Ti6Ga2C (P-3m1) (plane: (0 0 1), along: 1 0 0) was studied in r2SCAN meta-GGA, where its ideal shear strength on the (001) plane along the a axis equals 4.24 GPa and its γ at τ_max equals 10 %. Within r2SCAN meta-GGA, ZrTa₂B₆ (P6/mmm) (plane: (0 0 1), along: 1 0 0) is found to have an ideal shear strength on the (001) plane along the a axis of 30.3 GPa and a γ at τ_max of 15 %. Ti₄SiC₃ MAX phase (plane: (0 0 1), along: 1 0 0) was studied in r2SCAN meta-GGA, where its ideal shear strength on the (001) plane along the a axis equals 14.51 GPa and its γ at τ_max equals 11 %.